Computed values

Within r2SCAN with HSE06 band edges, Cl(i) in Y3Al5O12 garnet (remark: a lower state may be missing; the guest may have taken a host atom's site; such peaks were too low in GaN) is found to have a luminescence band maximum for radiative capture of a hole by the defect with charge -1 of 1.46 eV.
Within a mean-field microkinetic model on rev-vdW-DF2 (worse than guessing on published processes), thermal ALD of CuAl2 on Al-terminated θ-CuAl2(001) from Cu(acac)2, then Al(C2H5)3 (doses: 10 Pa for 2 s then 100 Pa for 10 s, with 5 s purges, acac: acetylacetonate) (remark: this model missed its lab check; the precursor already loosens a ligand as it lands; the model has no sink for the precursor's carbon, so any that stays limits growth; saturation is unsure, as dense layers rebuild the surface; no growth of CuAl2, with solid Al2O3 favoured; that may be false, as this functional puts deposition too far uphill) is found to have a net Cu deposition per ALD cycle at 100 °C of 0.0050 atoms/nm².
The reaction Ti* + 4 F* + 4 HNMe2(g) → Ti vacancy + Ti(NMe2)4(g) + 4 HF(g) at a top Ti atom (originally bonded to 4 O and 2 F) on fluorinated anatase TiO2(101) carrying 10.3 F/nm² (1.16 nm² cell) was studied in ωB97M-V//r2SCAN+rVV10 (remark: r2SCAN+rVV10 missed its lab check on which materials etch), where its total reaction energy per atom removed equals 7.68 eV.
Within r2SCAN+rVV10//rev-vdW-DF2, the reaction Ru(hfac)2(CO)2(g) + 17 H2(g) → Ru(s) + 6 CO(g) + 6 CH4(g) + 12 HF(g) (hfac: hexafluoroacetylacetonate) (remark: this method missed its lab check, putting depositions too far uphill) is found to have an electronic energy of reaction of -6.60 eV, a ΔG_rxn (200 °C, each gas at 1 bar) of -11.06 eV, a ΔG_rxn (300 °C, each gas at 1 bar) of -12.36 eV and a ΔG_rxn (400 °C, each gas at 1 bar) of -13.61 eV.
Within HSE06, Sr(Ga) in gallium(III) nitride (GaN) (charge 0, spin 1/2, about Cs symmetry, nucleus: N with 4 Ga at 1.92 to 1.96 Å, 2.82 Å from the atom with the most spin, mean of 2 alike) is found to have a ¹⁴N isotropic hyperfine coupling constant of 4.13 MHz, a ¹⁴N dipolar HFCC A_dip (A∥ = A_iso + 2A_dip) of 2.92 MHz, a quadrupolar coupling constant C_Q for nitrogen-14 of 0.20 MHz, an electric field gradient asymmetry parameter of 0.72, a net spin within the atom's Voronoi cell of 0.051 electrons and a s-orbital spin population in the atom's PAW sphere of 0.002 electrons.
gaseous Mo(O2CH)3 (name: tris(formato)molybdenum) was studied in binary-encounter-Bethe (BEB) theory on G0W0 levels//ωB97X-D3(BJ) (remark: not checked against measurements), where its total electron-impact ionization cross section at 70 eV equals 19.6 Å², its total electron-impact ionization cross section at 100 eV equals 20.1 Å², its total electron-impact ionization cross section at 200 eV equals 17.2 Å², its total electron-impact ionization cross section at 500 eV equals 10.7 Å² and its total electron-impact ionization cross section at 1000 eV equals 6.64 Å².
Within RPBE on r2SCAN geometries, an excess Li atom in non-crystalline TaC (relaxed from the largest voids, mean over sites) (remark: not checked against measurements; a learned potential made the glass; the glass settled further at some sites; an estimate, as the glass settled further at some sites) is found to have an incorporation energy with respect to bulk Li of -0.87 eV.
Hf(Ga) in gallium(III) phosphide (GaP) (charge -1, spin 1, about C3v symmetry, nucleus: Ga with 4 P at 2.34 to 2.37 Å, 3.89 Å from the atom with the most spin, mean of 6 alike) was studied in HSE06 (remark: the isotropic part lacks core polarization), where its Fermi contact term for ⁶⁹Ga equals 156 MHz and its ⁶⁹Ga anisotropic hyperfine parameter b (A∥ = a + 2b) equals 2.23 MHz.